Mg4CdS5 [I4/m] was studied in r2SCAN, where its bulk modulus equals 80 GPa. orthorhombic NaLiGd$_{2}$Si$_{4}$N$_{8}$ [Pca2$_{1}$] was studied in HSE06 (remark: the magnetic order is undecided), where its magnetization M equals 0.0 μB per atom. monoclinic MgZnBe$_{2}$Se$_{3}$S [Pm] was studied in r2SCAN+rVV10, where its G equals 34 GPa and its E equals 87 GPa. Within r2SCAN, the (105) surface of Zn4GeS6 [I-42d] (remark: may be polar) is found to have a surface energy σ of 0.6 J m-2. Within HSE06, orthorhombic LiCuSiS$_{3}$ [C222$_{1}$] is found to have an E$_{f}$ of -0.9 eV/atom. orthorhombic RaLu$_{2}$Se$_{4}$ [Pnma] was studied in r2SCAN, where its magnetization M equals 0.0 μB per atom. orthorhombic PbTi$_{2}$O$_{6}$ [Pbcn] was studied in r2SCAN+rVV10, where its G equals 77 GPa and its E equals 203 GPa. cubic Ga$_{8}$BiAs$_{7}$ [F$\bar{4}$3m] was studied in HSE06, where its density equals 5.59 g/cc and its energy relative to competing phases equals 34 meV per atom. Within r2SCAN+U, at the ground state's structure, orthorhombic BaLuGaO$_{4}$ [Pnma] is found to have a predicted Ce³⁺ 5d level position below the host CBM of -0.09 eV. orthorhombic Cs$_{2}$TcO$_{3}$F$_{3}$ [Cmc2$_{1}$] was studied in derived from HSE06, and from the study of self-trapping (r2SCAN+rVV10, with the carrier's self-interaction removed), where its calculated E$_{g}$ − STH level depth equals 1.75 eV. orthorhombic MgTi$_{3}$N$_{4}$ [Cmmm] was studied in r2SCAN, where its magnetization M equals 0.0 μB per atom. Within r2SCAN, monoclinic Ir$_{13}$O$_{26}$(O$_{2}$) [P2/m] is found to have a density of 11.12 g/cc, an energy relative to competing phases of 37 meV per atom, an E$_{coh}$ per atom of 5.07 eV/atom and a N(E$_{F}$) of 0.49 per eV per atom. Within r2SCAN, Pt3Ag [R-3m] (remark: the magnetic order is undecided) is found to have a magnetization M of 0.1 μB per atom. tetragonal V$_{3}$W$_{2}$Pb$_{2}$ [I4/mmm] was studied in r2SCAN, where its density equals 11.72 g/cc, its E$_{coh}$ per atom equals 4.96 eV/atom and its N(E$_{F}$) equals 0.731 per eV per atom. Within r2SCAN, orthorhombic Ba$_{2}$PN$_{3}$ [Cmcm] is found to have a magnetization M of 0.0 μB per atom. tetragonal RuIn$_{2}$Sn [P4$_{2}$/mnm] was studied in r2SCAN, where its bulk modulus equals 95 GPa. The (13$\bar{1}$) facet of monoclinic Zr$_{3}$H$_{5}$ [C2/m] was studied in r2SCAN, where its surface energy σ equals 1.6 J m-2. The (001) surface of VCu [P4/nmm] was studied in r2SCAN, where its E$_{vac}$ − E$_{F}$ equals 4.5 eV. rhombohedral Ba$_{3}$Si$_{2}$O$_{7}$ [R$\bar{3}$c] was studied in r2SCAN, where its E$_{f}$ equals -3.2 eV/atom. hexagonal YAl$_{3}$C$_{3}$ [P6$_{3}$/mmc] was studied in HSE06, where its calculated minimum vertical gap between the valence and conduction bands equals 1.71 eV and its calculated band gap with SOC equals 0.60 eV. Within r2SCAN, tetragonal TiV$_{3}$Ni$_{12}$ [P4/mmm] is found to have a root-mean-square band velocity at E$_{F}$ of 3.15 10⁵ m/s, a plasma frequency ω$_{p}$ along a of 3.54 eV, an intraband plasma frequency for b-axis polarisation of 3.54 eV and a plasma frequency for light polarized along c of 3.85 eV. Within r2SCAN+rVV10, NaPtGa2 [Pnma] is found to have a bulk modulus of 87 GPa. cubic Ge$_{12}$Si$_{11}$ [Pm$\bar{3}$n] was studied in HSE06, where its calculated E$_{gap}$ equals 2.2 eV. Within r2SCAN, hexagonal MoRu$_{2}$ [P6$_{3}$/mmc] is found to have a G of 142 GPa and an E of 370 GPa.